DFT results

Formula & Case & Method & Remark & Result \\
\hline
the reaction MoCl4* → MoCl3* + Cl* on Mo(110) precovered with 3.6 C2H5 per nm² & 1.12 nm² cell & optB88-vdW//rev-vdW-DF2 & the same calculation in rev-vdW-DF2 missed its lab check on clean surfaces' barriers; it may split as it lands; further bonds break past the saddle & activation barrier from the adsorbed reactant 0.11 eV \\
the reaction SiHCl3* → SiHCl2* + Cl* on Rh(100) & - & rev-vdW-DF2 & this method missed its lab check; it probably has a faster way to split; further bonds break past the saddle & activation barrier from the adsorbed reactant 0.09 eV; energy of the transition state relative to the gas-phase reactant -0.53 eV \\
the reaction CHC* → CH* + C* on Ir(100) & - & rev-vdW-DF2 & this method missed its lab check & activation barrier from the adsorbed reactant 1.35 eV \\
H abstraction from one dmpd ligand, Ru(dmpd)2* → Ru(CH$_3$C(CH$_2$)CHC(CH$_2$)CH$_2$)(dmpd)* + H*, on NH-covered Ru(10$\bar{1}$5) (5.9 nm⁻²) & 1.69 nm² cell, dmpd: 2,4-dimethylpentadienyl & RPBE//rev-vdW-DF2 & the layer rearranges into a higher form than its reference, and a lower one may exist; the search may have missed a lower arrangement of the layer; the reactant is unbound in this method, so this means little & activation barrier from the adsorbed reactant 0.62 eV \\
decomposition step of surface-bound cyclic C(CHCH$_2$)CHCHCHCH to cyclic C(CHCH)CHCHCHCH plus adsorbed H on Al/Ru-terminated RuAl(110) & - & RPBE//rev-vdW-DF2 & - & activation barrier from the adsorbed reactant 0.26 eV \\